Calculated properties

r2SCAN+rVV10 predicts that BaGe2As2 in P42mc has a mean electron mass of 0.32 m_e.
r2SCAN meta-GGA gives Sc3MgZn4 in I4/mmm a resistivity times mean free path along worst axis of 23.1 ×10⁻¹⁶ Ω m².
r2SCAN+rVV10 predicts that the 99Ru Mössbauer resonance in La3RuBi in Pm has a mean isomer shift against Ru metal of 0.05 mm/s.
r2SCAN+rVV10 gives CsRbK2OBr2 in I4mm a distance to the next valence band of 0.00 eV.
r2SCAN meta-GGA gives Ti4GaGe7 in I-4m2 a colour CIELAB (L*) of 79, a colour CIELAB (a*) of -1, a colour CIELAB (b*) of 0.00 and a colour CIELAB (C*) of 1.
r2SCAN meta-GGA predicts that Na4SeO5 in I4 has a hole mass (in the ab plane) of 18 m_e and a hole mass (along c) of 32 m_e.
r2SCAN meta-GGA predicts that Ti2P in I4/mmm has a plasma frequency of 3.76 eV, a rms Fermi velocity of 3.86 ×10⁵ m/s, a resistivity times mean free path of 14.1 ×10⁻¹⁶ Ω m², a lowest plasma frequency of 2.50 eV, a highest plasma frequency of 4.26 eV and a resistivity times mean free path along best axis of 11.2 ×10⁻¹⁶ Ω m².
r2SCAN+U gives AgMnAs2O7 in C2 a Neel temperature of 18 K, a mean field temperature of 24 K, a Curie Weiss temperature of 17 K, a magnon bandwidth of 5.7 meV, a fastest magnon speed of 0.79 km/s and a slowest magnon speed of 0.54 km/s.
r2SCAN meta-GGA gives La2GaAl in Amm2 a mean interband ε2 from 800 to 2500 nm of 29.
r2SCAN meta-GGA gives ThFeAsN in P4/nmm a distance to the next valence band of its spin of 0.65 eV.
r2SCAN meta-GGA gives TiMn2AlC2 in P63/mmc a mean interband ε2 from 800 to 2500 nm of 25.
r2SCAN meta-GGA predicts that ZnBeS2 in Pmn21 has an energy of formation of -1.08 eV/atom.